HSE06 predicts that O-site Br in monoclinic HfO₂ [P2₁/c, monoclinic] (on the O site with 3 Hf neighbours at a mean 2.08 Å, net spin 1 μB at charge +4 and 0 μB at charge +3) (remark: it has rearranged away from the named sites; one charge is never the lowest (negative U); the host also self-traps holes; from an extrapolated curve; such barriers missed their lab check, and real ones can be far lower) has a Marcus capture barrier (hole capture at charge +3) of 0.23 eV.
scalar-relativistic MP2 gives an isolated pair of neutral Te and Hg atoms (lowest electronic state found, classical scattering by the repulsive part of the potential, by centre-of-mass energy) (remark: not checked against measurements) a momentum-transfer cross section (at 100 eV) of 5.84 Å² and a momentum-transfer cross section (at 300 eV) of 3.91 Å².
r2SCAN-D4//ωB97X-D3(BJ) predicts that the dissociative (e,2e) reaction of gas-phase PtBr₂(CO)₂ leading to neutral PtBr(CO)₂ and the Br⁺ ion (remark: not checked against measurements) has a thermochemical threshold energy at 0 K of 14.70 eV.
optB88-vdW//rev-vdW-DF2 gives the reaction MoO2I2(g) + 2/9 (CH3)3CNH2(g) → Mo(s) + 8/9 CO2(g) + 1/9 N2(g) + 2/9 H2O(g) + 2 HI(g) (remark: this method missed its lab check, putting depositions too far uphill) an electronic reaction energy of 2.17 eV, a reaction free energy with each gas at 1 bar (200 °C) of 0.72 eV, a reaction free energy with each gas at 1 bar (300 °C) of 0.46 eV and a reaction free energy with each gas at 1 bar (400 °C) of 0.21 eV.
HSE06+rVV10 on r2SCAN+rVV10 geometries gives one Mo atom on free-standing monolayer 1H-MoS2 with Nb in place of one Mo (where it lands, in a periodic sheet of 81 atoms) a highest filled level relative to the vacuum (on the atom's side) of -5.45 eV and a lowest empty level relative to the vacuum (on the atom's side) of -3.83 eV.
PBE0-D3(BJ) predicts that the gas-phase reaction BMe2(OSiMe3) → BMe2 + OSiMe3 (remark: not checked against measurements) has a bond dissociation enthalpy at 298 K of 601.8 kJ/mol and a reaction entropy at 298 K and 1 bar of 186 J/(mol K).
transition-state theory on optB88-vdW//r2SCAN+rVV10 predicts that the reaction O-H* + Hf(MeCp)2Me(OMe) → O-Hf(MeCp)2Me* + MeOH (Hf(MeCp)2Me(OMe) = methoxo(methyl)bis(methylcyclopentadienyl)hafnium) at a full inhibitor layer of bis(dimethylamino)dimethylsilane (bound by SiMe2(NMe2)2 + H* → SiC4H12N* + C2H7N; 2.1 per nm²), less one molecule per cell, on amorphous SiO₂ with 4.1×10¹⁴ OH/cm² (1.45 nm² cell, gas at 10 Pa) (remark: not checked against measurements; one patch of a glass that a learned potential made; the reference layer relaxed to a lower form; the slab has a lower form; with estimated vibrations) has a Arrhenius activation energy of the reaction from the adsorbed state (250 °C) of 0.77 eV, a log10 of the rate constant of the reaction from the adsorbed state in s⁻¹ (250 °C) of 3.7, a log10 of the reverse rate constant in s⁻¹ (250 °C) of 11.5 and a log10 of the reaction probability per collision (250 °C) of -4.1.
HSE06 on r2SCAN geometries gives a Zn atom (bonded to 4 O; 3.63 Å from the defect) at interstitial H (charge -1; as a hydroxyl; nearest metals Zn at 2.4 Å, Zn at 2.5 Å, In at 2.6 Å, Zn at 2.7 Å and In at 2.9 Å) in amorphous InZnO_x (In/Zn = 1/5) (remark: such values missed their lab check; a learned potential made the glass; it may ionize in a larger cell; metals trap two of the electrons, and in HSE06 such forms are almost never as stable as charge +1) a quadrupole coupling C_Q of ⁶⁷Zn of -20.1 MHz.
HSE06 (partly with r2SCAN force constants) + T-matrix and Boltzmann transport gives Sc on In's site in ZnInGaO4 [R3m] (ordered model, neutral, 1e20 defects/cm³, averaged over directions) (remark: the same calculation in r2SCAN missed its lab check; the real, disordered material conducts heat much less well; probably a little high, from the phonon mesh) a reduction of the lattice thermal conductivity at 300 K of 5.2 % and an added thermal resistivity at 300 K of 2.2 m K/kW.
r2SCAN predicts that a Zn atom (bonded to 4 O; 2.29 Å from the defect) at interstitial H (charge -1; as H on metal; nearest metals Zn at 1.7 Å, In at 1.9 Å, Zn at 2.3 Å, In at 2.7 Å and In at 3.3 Å) in amorphous In-Ga-Zn oxide (In:Ga:Zn = 3:1:1) (remark: not checked against measurements; a learned potential made the glass; usually not the lowest form at this charge; includes a lasting rearrangement of the glass; without the cell's charged background, about 0.2 eV higher per unit of positive charge; with the core hole its sign may differ) has an initial-state Zn 1s binding-energy shift (relative to its element's mean in the defect-free film) of 0.41 eV and an initial-state Zn 1s binding-energy shift (relative to the same atom without the defect) of 0.02 eV.
RPBE on rescaled PBEsol geometries gives adsorbed atomic Cl on the (100) surface of Cu [Fm-3m] (unreconstructed, with the step along [011], on the vicinal (9 -1 1) surface with terraces 11.4 Å wide, one Cl per 7.6 Å of step, with Cl at the step, bonded to 2 Cu of the step's edge) (remark: not checked against measurements) an energy relative to its best terrace site of -0.28 eV.
LDA on r2SCAN geometries predicts that the I1 stacking fault on (0001) in CdS [P63mc] (under 2% tensile biaxial strain in the plane) (remark: not checked against measurements) has a fault energy of 4.3 mJ/m².
LDA gives wurtzite-structure Al₀.₇₅Sc₀.₂₅N with 8.33% of its cation sites occupied by Ga ((0001) film at -1% biaxial strain, one quasi-random Al32Sc12Ga4N48 cell) (remark: the same calculation in r2SCAN+rVV10 missed its lab check) an optical permittivity perpendicular to c of 5.22 and an optical permittivity along c of 5.47.
r2SCAN-D4//PBE0-D3(BJ) predicts that the gas-phase reaction [LuBr3]2 → 2 LuBr3 (remark: not checked against measurements) has a dissociation enthalpy at 298 K of 213.3 kJ/mol.
harmonic transition-state theory on rev-vdW-DF2 gives the reaction Al(CH3CH(CH2)CH3)I2* → Al(CH3CH(CH2)CH3)I* + I* on Al/Sc-terminated Al3Sc(111) (remark: this method missed its lab check on barriers) a log10 of the forward rate constant in s⁻¹ (200 °C) of 11.2, a log10 of the forward rate constant in s⁻¹ (300 °C) of 11.4, a log10 of the forward rate constant in s⁻¹ (400 °C) of 11.5, a log10 of the backward rate constant in s⁻¹ (300 °C, per site at unit coverages) of 10.2 and a log10 of the reaction probability per collision from the gas (300 °C) of 0.0.
r2SCAN-D4//ωB97X-D3(BJ) predicts that the gas-phase dissociative ionization e⁻ + SnH(NH2)3 → SnH(NH2)2⁺ + NH2 + 2 e⁻ (remark: not checked against measurements) has a thermochemical threshold energy at 0 K of 9.62 eV.
r2SCAN predicts that an O atom (bonded to 2 Ga and 1 Zn at 1.84 to 1.92 Å) in amorphous In-Ga-Zn oxide (In:Ga:Zn = 1:3:6) (defect-free, quenched sample 4) (remark: such values missed their lab check; a learned potential made the glass; the sign means little, as η is near 1) has a quadrupole coupling C_Q of ¹⁷O of 4.53 MHz and a field-gradient asymmetry η of 0.98.
HISS gives an interstitial O₂ molecule in amorphous In-Ga-Zn oxide (In:Ga:Zn = 2:1:2) (at a site beside a void where it rests at charge 0 as a triplet O2 molecule, with O bonded to Zn at 2.36 Å, and O bonded to no metal) (remark: a learned potential made the glass; not checked against measurements, and a related check on crystals missed; one site in one model) an effective correlation energy U of 0.12 eV.
r2SCAN predicts that Si [Fd3̄m, cubic] (in shear on (111) along [-1-12], other stresses relaxed) (remark: past the first instability in r2SCAN) has a distance between the Si-Si neighbours that the load stretches most (at 24.5% shear strain) of 2.434 Å, a distance between the Si-Si neighbours that the load stretches most (at 26.2% shear strain) of 2.448 Å and a distance between the Si-Si neighbours that the load stretches most (at 28% shear strain) of 2.464 Å.
PBEsol predicts that CrB-type ZrAl [Cmcm, orthorhombic] (remark: not checked against measurements) has a Fermi surface area summed over both spins of 23.7 Å⁻², a mean Fermi velocity of 4.93 ×10⁵ m/s and a density of states at the Fermi level of 0.640 states/(eV atom).
RPBE//rev-vdW-DF2 predicts that Mo(NH₂)Br* dissociation to Mo(NH)Br* and H* on the Mo/N termination of β-Mo₂N(001) (remark: this method puts whole depositions too far uphill; the program warned about an electronic state) has a reaction energy (each species adsorbed separately) of 0.02 eV.
PBE0-D3(BJ) on r2SCAN+rVV10 geometries predicts that one He atom in glassy Ta₂O₅ (remark: not checked against measurements; a learned potential made the glass; in some cells the barrier is only a lower bound for its path) has a barrier to permeation (highest point of the easiest path through the glass, relative to the free gas, median over 5 cells) of 0.77 eV and a barrier to diffusion (highest point of the easiest path through the glass, relative to the lowest site, median over 5 cells) of 0.78 eV.
PBEsol gives Cl substituting for Ni at the metastable form of the coincidence interface of Si-terminated NiSi2(111) with O-terminated α-quartz SiO2(0001) (one solute atom per 0.88 nm², matched at 7:4 surface cells, rotated by 19.1°, SiO2 strained by 2.4% and 2.4%) (remark: not checked against measurements; an idealized interface, with no sites tried inside the SiO2; the partner has distorted; the clean interface may be only metastable; a lower, rearranged form isn't counted; the solute relaxes over 1 Å off that site) a segregation energy from a substitutional site in bulk NiSi2 (negative if bound) (most stable site) of -4.88 eV.
PBEsol at r2SCAN's lattice gives the B interstitial in zinc blende Si₀.₅Ge₀.₅ (an ordered alloy, charge -1, Cs symmetry, local vibrational mode: the 3rd highest of 5 found about its light atoms) (remark: the defect has a further local mode, which wasn't calculated; may depend on the cell's size and k-points) a harmonic wavenumber of 490 cm-1.